H-terminated Si(110) (one H per surface Si atom), recoil ejection of SiH from the surface, kick 25° from the outward normal at a random open azimuth to the group SiH as a whole, which has 3 Si-Si bonds to the surface and whose Si lies 1.22 Å below the highest atom, 1.25 nm² cell at 0 K, one trajectory after a recoil of 11.61 eV; r2SCAN molecular dynamics; mag. moment on the SiH (atomic spheres, 66.26 fs) 0.00 Bohr magnetons; mag. moment on the SiH (atomic spheres, 81.82 fs) 0.15 Bohr magnetons; mag. moment on the SiH (atomic spheres, 100.91 fs) 0.23 Bohr magnetons